Na$_3$InI$_3$Cl$_3$ (P1, no. 1) / r2SCAN / max. Γ phonon freq. (computed cell) 226.6 cm-1
Cs$_5$AuSOSe (P4mm, no. 99) / SevenNet-0 (machine-learned potential) / max. Γ phonon freq. (computed cell) 524.5 cm-1
sodium palladium selenide Na$_2$PdSe$_2$ (Cmc2$_1$, no. 36) / PBEsol / max. Γ phonon freq. (computed cell) 240.4 cm-1
Ba$_4$Pd$_4$TeSe$_3$ (Imm2, no. 44) / r2SCAN / max. Γ phonon freq. (computed cell) 168.9 cm-1 / mixing energy relative to BaPdTe and BaPdSe in the P63/mmc structure 7.585 meV atom⁻¹